Calculated properties

SrSnO3/Ca0.5Pb0.5SnO3 on SrSnO3(001); a dielectric-dependent hybrid with spin–orbit coupling (remark: this method failed a lab check: barrier for electrons); conduction band discontinuity ΔE_c (positive if higher in the second layer) 0.310 eV
interface of BiAlxLu1−xO3 (x = 0.25) with PbHfO3 on a (001) BaSnO3 substrate; a dielectric-dependent hybrid with spin–orbit coupling (remark: this method failed a lab check: barrier for electrons); conduction band discontinuity ΔE_c (positive if higher in the second layer) 0.094 eV
interface of AlxGa1−xSb (x = 0.6875) with MgS1−xTex (x = 0.4375) on a (110) Al0.6875Ga0.3125Sb substrate; HSE06 with spin–orbit coupling; valence band discontinuity ΔE_v (positive if higher in the first layer) 1.535 eV; calculated E_g(first layer) 1.365 eV; calculated E_g(second layer) 2.617 eV
InGaP2(112) [zincblende (110)]/AlP(110) heterostructure; r2SCAN+rVV10 with HSE06 band edges (remark: not checked against measurements); valence band discontinuity ΔE_v (positive if higher in the film) 0.76 eV; conduction band discontinuity ΔE_c (positive if higher in the film) 0.27 eV
VRh3(110)/Cs(110); r2SCAN+rVV10; interface separation energy 1.06 J/m2; shortest nearest-neighbor distance across the interface 3.02 Å; work function of the film minus that of the substrate 2.22 eV
In2Se3-oct/GeH van der Waals heterostructure; r2SCAN+rVV10 with HSE06 band edges (remark: unreliable, as it has next to no gap); conduction band discontinuity ΔE_c (positive if higher in the top layer) -1.737 eV
Pnma Cs2S(001) on I4mm BaSrTi2O6(110) [perovskite (100)]; r2SCAN+rVV10; interface separation energy 0.57 J/m2; shortest nearest-neighbor distance across the interface 2.35 Å; interface dipole -1.71 eV
tetragonal ZrO2(101)/Ca2PI(0001) heterostructure; r2SCAN+rVV10 with HSE06 band edges; valence band discontinuity ΔE_v (positive if higher in the film) -2.24 eV; conduction band discontinuity ΔE_c (positive if higher in the film) 1.13 eV
Cu3Au(111)/Ti-terminated Ti2SnC(0001) interface; r2SCAN+rVV10; work of interfacial separation per unit area 4.11 J/m2; min(W_sep, 2γ_metal) 3.26 J/m2; Young's contact angle 0 deg; separation between the metal and substrate slabs 2.27 Å
CdZnTe2(001) [zincblende (100)]/tetragonal PbTiO3(100) heterostructure; r2SCAN+rVV10 with HSE06 band edges; valence band discontinuity ΔE_v (positive if higher in the film) 1.97 eV; conduction band discontinuity ΔE_c (positive if higher in the film) 0.65 eV
BeTe(110)/ZnGeAs2(110) heterostructure; r2SCAN+rVV10 (remark: not checked against measurements); valence band discontinuity ΔE_v (positive if higher in the film) -0.28 eV; conduction band discontinuity ΔE_c (positive if higher in the film) 1.16 eV
NiSi2(111)/Ca4As2O(001); r2SCAN+rVV10; shortest nearest-neighbor distance across the interface 2.60 Å; interface dipole 1.79 eV